Calculations on MeOH adsorbed on W(110), with half a layer of O in threefold hollows (2×1) (coverage 0.88 per nm², intact) with r²SCAN+rVV10 yield a shortest O(adsorbate)-W(surface) bond length of 2.26 Å, a largest change in C–O bond distance upon adsorption of 0.023 Å, a largest change in O–H bond distance upon adsorption of 0.015 Å and a largest change in C–H bond distance upon adsorption of -0.005 Å.